Computed values

We ran HSE06 on LaCd<sub>4</sub>Ba in F-43m and found that its density of states within about 0.2 eV of the Fermi level is 0.611 states/eV per atom. When NiRh<sub>2</sub>V in P4/mmm (on the lattice of TiRh2Ni) is calculated with LDA+SOC, the density of states within about 0.2 eV of the Fermi level is 1.050 states/eV per atom and the largest spin moment on one atom is 0.000 μB. We ran LDA on ScNiSn in F-43m and found that its density of states within about 0.2 eV of the Fermi level is 1.064 states/eV per atom, its mean Fermi velocity is 2.801 10⁵ m/s, its shear modulus (Hill average) is 46.97 GPa, its Young's modulus (Hill average) is 124.0 GPa, its elastic constant C11 is 203.5 GPa and its elastic constant C12 is 71.06 GPa. We ran LDA (VWN) on Al<sub>2</sub>FeMn in P4/mmm (+2% biaxial strain in the (100) plane, other dimensions held) and found that its density of states within about 0.2 eV of the Fermi level is 0.884 states/eV per atom, its mean Fermi velocity is 2.512 10⁵ m/s, its spin polarisation near the Fermi level is -45.49 % and its largest spin moment on one atom is 2.209 μB. We ran r2SCAN on MoWNb in P3m1 and found that its density of states within about 0.2 eV of the Fermi level is 0.465 states/eV per atom, its mean Fermi velocity is 7.797 10⁵ m/s, its Drude plasma energy (mean over directions) is 7.608 eV, its Drude plasma energy (in the basal plane) is 7.573 eV, its Drude plasma energy (along c) is 7.679 eV and its resistivity times mean free path, ρλ (mean over directions) is 7.964 10⁻¹⁶ Ω m². When InCu<sub>5</sub> in R32 is calculated with PBEsol, the density of states within about 0.2 eV of the Fermi level is 0.296 states/eV per atom, the Drude plasma energy (mean over directions) is 7.888 eV, the Drude plasma energy (in the basal plane) is 7.547 eV, the Drude plasma energy (along c) is 8.530 eV, the resistivity times mean free path, ρλ (mean over directions) is 8.546 10⁻¹⁶ Ω m² and the resistivity times mean free path, ρλ (in the basal plane) is 9.229 10⁻¹⁶ Ω m². When Ta3W in P2/m is calculated with r2SCAN, the density of states within about 0.2 eV of the Fermi level is 0.959 states/eV per atom, the mean Fermi velocity is 4.983 10⁵ m/s, the Drude plasma energy (mean over directions) is 7.370 eV and the resistivity times mean free path, ρλ (mean over directions) is 5.894 10⁻¹⁶ Ω m². We ran HSE06 on GeSn<sub>5</sub>C<sub>2</sub> in P3m1 and found that its density of states within about 0.2 eV of the Fermi level is 0.311 states/eV per atom. When SnGe3C2 in P3m1 (at 7.5 GPa) is calculated with HSE06, the density of states within about 0.2 eV of the Fermi level is 0.125 states/eV per atom. We ran r2SCAN on Zr<sub>3</sub>Hf<sub>2</sub>N<sub>4</sub> in P-3m1 and found that its density of states within about 0.2 eV of the Fermi level is 0.428 states/eV per atom. We ran HSE06 on Ir2InPb in P4/mmm (on the lattice of Ir2InGa) and found that its density of states within about 0.2 eV of the Fermi level is 0.226 states/eV per atom. When AlIrRuTa in Pmmm (on the lattice of TaRuIrCo) is calculated with HSE06, the density of states within about 0.2 eV of the Fermi level is 0.477 states/eV per atom and the mean Fermi velocity is 5.821 10⁵ m/s. When PtTa in Cmcm (+1.5% biaxial strain in the (010) plane) is calculated with BEEF-vdW, the density of states within about 0.2 eV of the Fermi level is 0.966 states/eV per atom, the mean Fermi velocity is 3.188 10⁵ m/s, the energy relative to the unstrained cell is 7.406 meV/atom and the mean in-plane stress, positive in tension is 4.669 GPa. When Y<sub>4</sub>CSeS<sub>2</sub> in P2/m is calculated with LDA, the density of states within about 0.2 eV of the Fermi level is 0.298 states/eV per atom. We ran LDA on SbB<sub>3</sub>P<sub>2</sub>As<sub>2</sub> in P3m1 (on the lattice of AlB3P2As2) and found that its density of states within about 0.2 eV of the Fermi level is 0.333 states/eV per atom. We ran HSE06 on ZrHf<sub>2</sub>Se<sub>4</sub>Te<sub>2</sub> in P3m1 (at 1 GPa) and found that its density of states within about 0.2 eV of the Fermi level is 0.095 states/eV per atom.